DFT results

At the SOGGA level, the point defect V(Mg)[0] in cubic MgZrRhCu (F-43m, cubic) (calculated in a cell of 32 atoms) shows a density of states within about 0.4 eV of the Fermi level of 0.728 states/eV per atom.

At the DFT-PBEsol level, tetragonal NaZn2GaO4 (I-42m, tetragonal) shows an electron effective mass of 0.23 electron masses.

At the HISS level, a tetragonal AuIn8(100) slab (I4/mmm, tetragonal) (14.7 Å thick film) shows a computed band gap of 0.00 eV.

According to DFT-HSE06, a hexagonal Sc3MnAl3Si2(10-10) slab (P-62m, hexagonal) (22.8 Å thick film) (remark: not the ground state; doubtful: it includes the strain energy of another functional's geometry) has a surface energy of 1.51 J/m².

At the DFT-HSE06 level, tetragonal MgLi2SiSe4 (I-42m, tetragonal) shows a volume of 23.4 Å³ per atom.

At the mBEEF level, hexagonal SrHgPb (P63mc, hexagonal) (remark: doubtful: it includes the strain energy of another functional's geometry) shows a formation energy of -0.64 eV per atom.

At the DFT-HSE06 level, a hexagonal Ca3Sn(10-10) slab (P63/m, hexagonal) (12.4 Å thick film) shows a work function of 2.61 eV.

According to RPA@r2SCAN, triclinic ordered Li3Ta0.5Nb0.5O4 (P-1, triclinic) (remark: doubtful: it includes the strain energy of another functional's geometry) has an energy of mixing from Li3TaO4 and Li3NbO4 in the C2/m structure of 0.121 meV/atom.

According to HISS, the point defect V(Zr)[0] in tetragonal YZrAs (I4/mmm, tetragonal) (calculated in a cell of 30 atoms) has a density of states within about 0.4 eV of the Fermi level of 0.649 states/eV per atom.

At the rMS-RPBEl level, Al2GaP3 (C2/m) shows a density of states within about 0.4 eV of the Fermi level of 0.366 states/eV per atom.

According to DFT-PBEsol, orthorhombic V2GaSi3 (Fdd2, orthorhombic) has a computed band gap of 0.00 eV.

According to rev-vdW-DF2, the point defect Bi(i)[0] in rhombohedral PtPd3Bi8 (R-3, rhombohedral) (calculated in a cell of 24 atoms) (remark: doubtful: the cells may differ in a second way, such as a distortion that only some of them made, so their differences needn't come from the stated change) has a density of states within about 0.4 eV of the Fermi level of 0.475 states/eV per atom.

At the DFT-PBEsol level, the point defect V(Sn)[0] (next to 3 C and 1 Si) in rhombohedral Sn2Si7C (R3m, rhombohedral) (40-atom supercell, referenced to the pure elements) shows a formation energy of 3.87 eV.

According to DFT-HSE06, a tetragonal ordered AlP0.5As0.5(110) slab (I-42d, tetragonal) (3.9 Å thick film) has a computed band gap of 2.87 eV.

At the DFT-r2SCAN level, the point defect Co(Pb) in pyrite-type PbO2 (1 of 8 replaced) (remark: doubtful: the run may have ended in a false, metastable or unconverged electronic or spin state) shows a substitution energy of 1.51 eV.

According to DFT-PBEsol, the (111) surface of Rb2PoBr6 (Fm-3m) (18.7 Å film) has a surface energy of 0.05 J/m².